First-principles data

crystal; symmetry; system; method; remark; result
InGaZnO4; -; interstitial Ca (Ca_i) diffusion, ordered crystalline, charge state +2; r²SCAN; this method missed its lab check; activation energy for migration along [0 1 0] 1.50 eV
AlAs; -; interstitial Si (Si_i) diffusion, charge state 0; HSE06; "At the highest saddle the closed shell isn't the lowest electronic state; If the spin changes on the way, to 2 unpaired electrons, the barrier in r2SCAN could be as low as 0.52 eV"; 3D migration barrier 0.64 eV
Sn3GeO5; P21; Sn migration by the interstitial mechanism, charge: 2, path: the easiest; r2SCAN on a learned potential's paths; -; migration barrier Em 0.31 eV
Ba2Mn2OSe2F2; I4/mmm; interstitial F (F_i) diffusion, ion charge: -1, path: the easiest; r2SCAN on a learned potential's paths; -; migration barrier Em 0.39 eV
GaSb; F-43m; W migration by the interstitial mechanism, zinc-blende, charge 0; HSE06; "At the highest saddle the closed shell isn't the lowest electronic state; If the spin changes on the way, to 2 unpaired electrons, the barrier in r2SCAN in the smaller cell could be as low as 1.24 eV; In r2SCAN, in the smaller cell, this record's own spin lies at only 1.50 eV at the highest saddle of the path with 2 unpaired electrons; If the spin changes on the way, to 4 unpaired electrons, the barrier in HSE06 could be as low as 1.10 eV"; 3D migration barrier 1.88 eV
ZrSi2; Cmcm; interstitial Si (Si_i) diffusion, path: the easiest; r2SCAN on a learned potential's paths; -; migration barrier Em 0.84 eV
NiSi; Pnma; interstitial He (He_i) diffusion, orthorhombic; r²SCAN; -; "migration barrier Em in the [0 1 0] direction 0.88 eV; Em in the (1 0 0) plane (upper bound) 1.03 eV; upper limit of the migration energy for three-dimensional diffusion 1.05 eV"
SiC; -; interstitial Cr (Cr_i) diffusion, 4H, charge state 0; CCSD(T) embedded in RPA+; "At the highest saddle the closed shell isn't the lowest electronic state; If the spin changes on the way, to 2 unpaired electrons, the barrier in r2SCAN in the smaller cell could be as low as 3.01 eV; If the spin changes on the way, to 4 unpaired electrons, the barrier in r2SCAN could be as low as 2.60 eV; If the spin changes on the way, to 4 unpaired electrons, the barrier in HSE06 could be as low as 2.50 eV; this method missed its lab check"; (0 0 1) in-plane migration barrier 3.55 eV
ordered In0.5Ga0.5As; -; interstitial Zn (Zn_i) diffusion, ordered zinc-blende, charge state +2; HSE06; -; (0 0 1) in-plane migration barrier 0.72 eV
HfO2; Pca21; Ti migration by the interstitial mechanism, polar orthorhombic, charge +4; HSE06; -; migration barrier Em in the [0 0 1] direction 2.73 eV
Ga2O3; -; H migration by the interstitial mechanism, β-phase, charge +1; RPA+ on r2SCAN's orbitals; this method missed its lab check; activation energy for migration along [0 1 0] 0.36 eV
BN; F-43m; interstitial Zr (Zr_i) diffusion, zinc-blende, charge state +4; r²SCAN; In r2SCAN a form with the displaced host atom further from the guest, or the host further rearranged, lies up to 0.6 eV below the lowest compact form; 3D migration barrier 3.83 eV